Crystal; Space group; System; Functional; Result
In2 P4 Sr3(1 1 0) surface; Pnnm; top layer P, then In, Sr and P; r2SCAN+rVV10; outer atoms move out from slab middle (P) -0.14 Å
ErIrGa; Pnma; (100) surface, ending in Er over Ga; DFT (r2SCAN); outer atoms move out from slab middle (Er) -0.21 Å
Co1 K6 S4(101̄0) surface; P6₃mc; top layer K, then 2 K; r2SCAN+rVV10; outer atoms move out from slab middle (K) -0.18 Å
As1 S2(0 1 0) surface; P1̄; top layer S, then S and As; r2SCAN+rVV10; outer atoms move out from slab middle (S) 0.04 Å
Ba3 O7 Ti2(2 5 0) surface; Fmm2; top layer BaO2 (out of Ba3 O7 Ti2), then BaTiO2 (out of Ba3 O7 Ti2), Ba2TiO5 (out of Ba3 O7 Ti2), Ba2Ti2O5 (out of Ba3 O7 Ti2) and Ba3 O7 Ti2; DFT (r2SCAN); outer atoms move out from slab middle (Ba) -0.07 Å
CdIn4Sb4S; R3m; (11-20) surface, ending in CdIn4Sb4S over CdIn4Sb4S; r2SCAN+rVV10; "outer atoms move out from slab middle (Sb) 0.38 Å; outer atoms move out from slab middle (S) -0.46 Å; outer atoms move out from slab middle (Cd) -0.86 Å"
Cr1 Se6 Ta2(2 0 1̄) surface; C2/m; top layer 3 Se, then CrTa₂; r2SCAN+rVV10; outer atoms move out from slab middle (Se) 0.00 Å
Bi2 Cl1 In1 S4(0 0 1) surface; C2/m; top layer half a plane of Cl, then S; r2SCAN+rVV10; outer atoms move out from slab middle (Cl) 0.11 Å
Mn3 P4 Ru3 Zn1(112̄0) surface; P6̄m2; top layer P, then Ru; DFT (r2SCAN); outer atoms move out from slab middle (P) -0.02 Å
Al1 Ba1 Mg1 Zn2(0 0 1) surface; I4̄m2; top layer half a plane of Ba, then Zn; DFT (r2SCAN); outer atoms move out from slab middle (Ba) -0.31 Å
CaCo2Ge2; I4/mmm; (101) surface, ending in Ge over Co; DFT (r2SCAN); outer atoms move out from slab middle (Ge) 0.12 Å
Sr2OsH6; Fm-3m; (331) surface, ending in 2 H over SrH; DFT (r2SCAN); outer atoms move out from slab middle (H) -0.12 Å
Ca1 O3 V1(011̄8) surface; R3̄c; top layer O, then CaVO; DFT (r2SCAN); outer atoms move out from slab middle (O) 0.47 Å
S1 Se2 Y4(101̄1) surface; R3̄m; top layer half a plane of S, then Y; r2SCAN+rVV10; outer atoms move out from slab middle (S) 0.01 Å
CrSnO4; P21/c; (11-1) surface, ending in O over O and Cr2Sn2O4; DFT (r2SCAN); outer atoms move out from slab middle (O) -0.08 Å
SrCuF4; I4/mcm; (001) surface, ending in half a plane of Cu over 2 F; DFT (r2SCAN); outer atoms move out from slab middle (Cu) -0.98 Å
In1 Pb8 Rb5(011̄2) surface; R3̄m; top layer RbPb, then Rb; DFT (r2SCAN); "outer atoms move out from slab middle (Rb) -0.30 Å; outer atoms move out from slab middle (Pb) 0.00 Å"
Ba1 Nd2 Ni1 O5(0 1 1) surface; Immm; top layer half a plane of Ba, then O; r2SCAN+U; outer atoms move out from slab middle (Ba) -0.34 Å
Fe1 Ga1 Rh1 Ti1(1 1 0) surface; F4̄3m; top layer Fe1 Ga1 Rh1 Ti1, then Fe1 Ga1 Rh1 Ti1; DFT (r2SCAN); "outer atoms move out from slab middle (Ga) 0.14 Å; outer atoms move out from slab middle (Fe) 0.05 Å; outer atoms move out from slab middle (Rh) -0.06 Å; outer atoms move out from slab middle (Ti) -0.04 Å"
α-ZnMoO₄(0 1 0) surface; -; top layer O, then 2 O and Mo; DFT (r2SCAN); outer atoms move out from slab middle (O) 0.33 Å
α-ThSi2-type LaSi₂(1 1 2) surface; -; top layer Si, then La; DFT (r2SCAN); outer atoms move out from slab middle (Si) -0.02 Å
K6HgSe4; P63mc; (11-20) surface, ending in K over KSe; r2SCAN+rVV10; outer atoms move out from slab middle (K) -0.07 Å
Ag1 Cu7(0 0 1) surface; Pmmm; top layer half a plane of Ag, then Cu; DFT (r2SCAN); outer atoms move out from slab middle (Ag) -0.14 Å
B6 Ca1 O18 Sn1 Sr6(112̄0) surface; R3̄; top layer O, then half a plane of Sr and Sr; DFT (r2SCAN); outer atoms move out from slab middle (O) -0.04 Å
ZnSiN2; I-42d; (110) surface, ending in N over ZnSi; DFT (r2SCAN); outer atoms move out from slab middle (N) 0.07 Å
CeYbS3; Cmcm; (100) surface, ending in CeYbS3 over CeYbS3; DFT (r2SCAN); "outer atoms move out from slab middle (Ce) -0.38 Å; outer atoms move out from slab middle (Yb) -0.40 Å"
BaCuP; P63/mmc; (10-10) surface, ending in half a plane of Ba over CuP; DFT (r2SCAN); outer atoms move out from slab middle (Ba) -0.08 Å
LaPdSnGe; Cmcm; (131) surface, ending in Pd over LaSn; DFT (r2SCAN); outer atoms move out from slab middle (Pd) -0.60 Å
Li3NdBi2; P-3m1; (01-11) surface, ending in half a plane of Li over Li and Bi; DFT (r2SCAN); outer atoms move out from slab middle (Li) -0.52 Å
D019 MoCo₃(101̄0) surface; P6₃/mmc; top layer 2 Co, then MoCo; DFT (r2SCAN); outer atoms move out from slab middle (Co) -0.02 Å
Ca3AlN3; P21/c; (010) surface, ending in 2 Ca over Ca; DFT (r2SCAN); outer atoms move out from slab middle (Ca) -0.15 Å
L21 Ni₂FeGa(1 0 0) surface; -; top layer half a plane of FeGa, then 2 Ni; DFT (r2SCAN); "outer atoms move out from slab middle (Fe) -0.08 Å; outer atoms move out from slab middle (Ga) -0.12 Å"